First-principles data

r²SCAN on PBEsol geometries gives S solute substituting for Rh at the edge dislocation with Burgers vector 1/2⟨110⟩ in Rh in Fm-3m (slip vector 1/2⟨110⟩ on (111), line sense along ⟨112⟩, one defect per 9.3 Å of dislocation length) (remark: this method missed its lab check in other metals) an E$_{b}$ to the dislocation, positive if attractive of 0.94 eV.
transition-state theory on r²SCAN+rVV10 predicts that a single In adatom on bare CoSi2(111), ending in a Si-Co-Si trilayer (remark: this method missed its lab check on barriers) has a rate constant k$_{hop}$(25 °C) per path, easiest direction of 110000 s⁻¹, a rate constant k$_{hop}$(100 °C) per path, easiest direction of 3.4e+06 s⁻¹, a rate constant k$_{hop}$(250 °C) per path, easiest direction of 1.7e+08 s⁻¹ and a rate constant k$_{hop}$(400 °C) per path, easiest direction of 1.5e+09 s⁻¹.
DFT-r2SCAN gives the B interstitial near the SiO$_{2}$/Si(001) interface (model 2) (0.6 Å into the Si from interface 1, bonded to 2 O + 1 Si at charge +1, bonded to 2 O + 1 Si at charge -1) (remark: one site in one model; shallow levels aren't counted; includes a wider rearrangement of the stack) an equilibrium charge state at E$_{F}$ = E$_{VBM}$ of Si of 1 e and a q at E$_{F}$ = E$_{CBM}$ of Si of 0.00 e.
r²SCAN+rVV10 gives a surface Ti atom (bonded to 5 N, and to C of the adsorbate; 0.1 Å below the adsorbate-free surface's top heavy atom; one of 2 alike) beside intact adsorbed BMe3 on clean (100) surface of TiN (adsorbate coverage of 0.86 per nm²) a Ti-N bond length (min) of 2.03 Å, a length of the longest titanium–nitrogen bond of 2.17 Å and a Ti–C bond length to the adsorbate of 2.64 Å.
transition-state theory on PBEsol with r²SCAN+rVV10's prefactor predicts that an individual lead adatom on the surface of monolayer 1T-PtSe$_{2}$ (remark: the same calculation in r2SCAN+rVV10 missed its lab check on barriers) has a rate constant k$_{hop}$(25 °C) per path, easiest direction of 3e+09 s⁻¹, a rate constant k$_{hop}$(100 °C) per path, easiest direction of 9.8e+09 s⁻¹ and a rate constant k$_{hop}$(250 °C) per path, easiest direction of 3.9e+10 s⁻¹.
r²SCAN on HSE06 geometries gives aluminum on the silicon site next to boron on the silicon site in 3C-SiC (3C polytype, charge -1, spin 1/2, about Cs symmetry, nucleus: C with 1 B at 1.86 Å and 3 Si at 1.88 to 1.89 Å, 2.74 Å from the atom with the most spin) a N↑ − N↓ in the atom's Voronoi cell of 0.148 electrons.
DD-PBE0 on r²SCAN geometries gives an extra Ir atom in amorphous GeS2 (charge +3, Fermi level at mid-gap, mean over cells' lowest sites) (remark: not checked against measurements; a learned potential made the glass; the guest binds to a flaw of the glass in some cells) an incorporation energy relative to an isolated Ir atom of -3.48 eV.
r²SCAN+rVV10 predicts that ZrSiO$_{4}$, amorphous phase (remark: a learned potential made the glass) has a ρ$_{m}$ of 3.84 g/cc.